Computed values

r2SCAN-D4//ωB97X-D3(BJ) predicts that gaseous ZrF4(thf) (name: tetrafluoro(tetrahydrofuran)zirconium) (remark: not checked against measurements) has a vertical ionization energy of 10.58 eV and an adiabatic ionization energy (the cation is in loosely held pieces) of 9.61 eV.

PBE0-D3(BJ)//ωB97X-D3(BJ) gives gaseous BCl3(NHMe2) (name: trichloro(dimethylamine)boron) (remark: not checked against measurements) a vertical ionization energy of 9.87 eV and an adiabatic ionization energy (the cation is in loosely held pieces) of 9.02 eV.

r2SCAN-D4//ωB97X-D3(BJ) gives gaseous AsEt3 (name: triethylarsine) (remark: this method's mean absolute error is over its lab check's limit) a vertical ionization energy of 8.17 eV.

ωB97M-V//ωB97X-D3(BJ) gives gaseous GaH2(AsH3) (name: (arsine)dihydridogallium) (remark: not checked against measurements) a vertical ionization energy of 6.78 eV, an adiabatic ionization energy of 5.92 eV, a vertical electron affinity of 0.53 eV, an adiabatic electron affinity of 1.14 eV and an anion vertical detachment energy of 1.47 eV.

PBE0-D3(BJ)//ωB97X-D3(BJ) predicts that gaseous W(iPr)F5 (name: pentafluoro(isopropyl)tungsten) (remark: not checked against measurements) has a vertical ionization energy of 10.46 eV, a vertical electron affinity of 2.04 eV, an adiabatic electron affinity of 2.61 eV and an anion vertical detachment energy of 3.22 eV.

ωB97M-V//ωB97X-D3(BJ) predicts that gaseous AlHI (name: hydridoiodoaluminium) (remark: not checked against measurements) has a vertical ionization energy of 7.86 eV, a vertical electron affinity of 1.37 eV, an adiabatic electron affinity of 1.95 eV and an anion vertical detachment energy of 2.28 eV.

B2GP-PLYP-D3(BJ)//ωB97X-D3(BJ) gives gaseous MgMe (name: methylmagnesium) (remark: not checked against measurements) a vertical ionization energy of 6.61 eV, an adiabatic ionization energy of 6.59 eV, a vertical electron affinity of 0.72 eV, an adiabatic electron affinity of 0.78 eV and an anion vertical detachment energy of 0.77 eV.

CCSD(T)//ωB97X-D3(BJ) predicts that gaseous B(OMe)3 (name: trimethoxyborane) (remark: not checked against measurements) has a vertical ionization energy of 10.74 eV and an adiabatic ionization energy of 10.22 eV.

ωB97M-V//ωB97X-D3(BJ) predicts that gaseous FeBr(CO)3 (name: bromotricarbonyliron) (remark: not checked against measurements; a ground state's spin is unsure) has a vertical ionization energy of 8.40 eV and an adiabatic electron affinity of 2.53 eV.

r2SCAN-D4//ωB97X-D3(BJ) gives gaseous Zr(OiPr) (name: isopropoxozirconium) (remark: not checked against measurements) a vertical ionization energy of 5.66 eV, an adiabatic ionization energy of 5.61 eV, a vertical electron affinity of 0.39 eV, an adiabatic electron affinity of 0.51 eV and an anion vertical detachment energy of 0.61 eV.

B2GP-PLYP-D3(BJ)//ωB97X-D3(BJ) predicts that gaseous Hf(MeCp)2 (name: bis(methylcyclopentadienyl)hafnium) (remark: not checked against measurements; a ground state's spin is unsure) has a vertical ionization energy of 5.29 eV, an adiabatic ionization energy of 5.11 eV and a vertical electron affinity of 0.14 eV.

r2SCAN-D4//ωB97X-D3(BJ) gives gaseous HOBr (name: hypobromous acid) (remark: not checked against measurements) a vertical ionization energy of 10.46 eV, an adiabatic ionization energy of 10.37 eV, a vertical electron affinity of 0.37 eV, an adiabatic electron affinity (the anion is in loosely held pieces) of 2.01 eV and an anion vertical detachment energy (the anion is in loosely held pieces) of 4.02 eV.

B2GP-PLYP-D3(BJ)//ωB97X-D3(BJ) gives gaseous Mg(iPr-amd) (name: (N,N'-diisopropylacetamidinato)magnesium) (remark: not checked against measurements) a vertical ionization energy of 5.80 eV, an adiabatic ionization energy of 5.64 eV, a vertical electron affinity of 0.25 eV, an adiabatic electron affinity of 0.41 eV and an anion vertical detachment energy of 0.52 eV.

PBE0-D3(BJ)//ωB97X-D3(BJ) gives gaseous TeMe2 (name: dimethyltellurium) (remark: not checked against measurements) a vertical ionization energy of 7.75 eV and an adiabatic ionization energy of 7.72 eV.

ωB97M-V//ωB97X-D3(BJ) predicts that gaseous SiCl2(NH2) (name: amidodichlorosilicon) (remark: not checked against measurements) has a vertical ionization energy of 8.15 eV, an adiabatic ionization energy of 6.88 eV, a vertical electron affinity of 1.21 eV, an adiabatic electron affinity of 2.34 eV and an anion vertical detachment energy of 3.32 eV.

PBE0-D3(BJ)//ωB97X-D3(BJ) predicts that gaseous Se(SH) (name: (sulfanyl)selenium) (remark: not checked against measurements) has a vertical ionization energy of 9.09 eV, a vertical electron affinity of 1.72 eV, an adiabatic electron affinity of 1.85 eV and an anion vertical detachment energy of 1.95 eV.

B2GP-PLYP-D3(BJ)//ωB97X-D3(BJ) gives gaseous GaMe2(SiH3) (name: dimethyl(silyl)gallium) (remark: not checked against measurements) a vertical ionization energy of 9.04 eV, an adiabatic ionization energy of 8.11 eV, an adiabatic electron affinity of 0.32 eV and an anion vertical detachment energy of 1.04 eV.

ωB97M-V//ωB97X-D3(BJ) predicts that gaseous (SiH3)2O (name: disiloxane) (remark: not checked against measurements) has a vertical ionization energy of 11.13 eV and an adiabatic ionization energy of 10.62 eV.

PBE0-D3(BJ)//ωB97X-D3(BJ) gives gaseous As(OMe)2 (name: dimethoxoarsenic) (remark: not checked against measurements) a vertical ionization energy of 7.89 eV, an adiabatic ionization energy of 7.00 eV, a vertical electron affinity of 0.59 eV, an adiabatic electron affinity of 0.88 eV and an anion vertical detachment energy of 1.04 eV.

ωB97M-V//ωB97X-D3(BJ) predicts that gaseous ZrHF3 (name: trifluorohydridozirconium) (remark: not checked against measurements) has a vertical ionization energy of 11.83 eV, an adiabatic ionization energy of 10.80 eV, an adiabatic electron affinity of 0.54 eV and an anion vertical detachment energy of 1.46 eV.

ωB97M-V//ωB97X-D3(BJ) predicts that gaseous SiH4 (name: silane) has a vertical ionization energy of 12.59 eV.

B2GP-PLYP-D3(BJ)//ωB97X-D3(BJ) predicts that gaseous SnF3Cl (name: chlorotrifluorotin) (remark: not checked against measurements) has a vertical ionization energy of 13.23 eV, an adiabatic ionization energy of 12.42 eV, a vertical electron affinity of 1.42 eV, an adiabatic electron affinity of 2.51 eV and an anion vertical detachment energy of 3.92 eV.

r2SCAN-D4//ωB97X-D3(BJ) gives gaseous SiMe3(NHMe) (name: trimethyl(methylamino)silane) (remark: not checked against measurements) a vertical ionization energy of 8.17 eV and an adiabatic ionization energy of 7.74 eV.

ωB97M-V//ωB97X-D3(BJ) gives gaseous Cu(acac)(NCMe) (name: (acetonitrile)(acetylacetonato)copper) (remark: not checked against measurements; the double hybrid and the other functionals disagree) a vertical ionization energy of 6.95 eV and an adiabatic ionization energy of 6.52 eV.

r2SCAN-D4//ωB97X-D3(BJ) predicts that gaseous Zr(NH2)4 (name: tetraamidozirconium) (remark: not checked against measurements) has a vertical ionization energy of 8.14 eV and an adiabatic ionization energy of 7.78 eV.

r2SCAN-D4//ωB97X-D3(BJ) predicts that gaseous MoCpH(CO) (name: carbonyl(cyclopentadienyl)hydridomolybdenum) (remark: not checked against measurements) has a vertical ionization energy of 6.84 eV, an adiabatic ionization energy of 6.72 eV and a vertical electron affinity of 1.09 eV.

ωB97M-V//ωB97X-D3(BJ) gives gaseous HfCpF3 (name: (cyclopentadienyl)trifluorohafnium) (remark: not checked against measurements) a vertical ionization energy of 9.87 eV and an adiabatic ionization energy of 9.33 eV.

B2GP-PLYP-D3(BJ)//ωB97X-D3(BJ) predicts that gaseous AlMe(CF3) (name: methyl(trifluoromethyl)aluminium) (remark: not checked against measurements) has a vertical ionization energy of 8.12 eV, an adiabatic ionization energy (the cation is rearranged) of 5.76 eV, a vertical electron affinity of 1.24 eV, an adiabatic electron affinity of 1.64 eV and an anion vertical detachment energy of 1.97 eV.

CCSD(T)//ωB97X-D3(BJ) gives gaseous Al(SH) (name: (sulfanyl)aluminium) (remark: not checked against measurements) a vertical ionization energy of 8.63 eV, an adiabatic ionization energy of 8.60 eV and a vertical electron affinity of 0.23 eV.

CCSD(T)//ωB97X-D3(BJ) gives gaseous AlF2I (name: difluoroiodoaluminium) a vertical ionization energy of 10.57 eV and an adiabatic ionization energy of 10.16 eV.

B2GP-PLYP-D3(BJ)//ωB97X-D3(BJ) predicts that gaseous VO(NH2)2 (name: diamidooxovanadium) (remark: not checked against measurements) has a vertical ionization energy of 7.39 eV, an adiabatic ionization energy of 7.27 eV, a vertical electron affinity of 0.06 eV, an adiabatic electron affinity of 0.55 eV and an anion vertical detachment energy of 1.29 eV.

r2SCAN-D4//ωB97X-D3(BJ) gives gaseous PCl2(NCO) (name: dichloro(isocyanato)phosphine) (remark: not checked against measurements) a vertical ionization energy of 9.86 eV, an adiabatic ionization energy of 9.26 eV, an adiabatic electron affinity of 1.60 eV and an anion vertical detachment energy of 3.54 eV.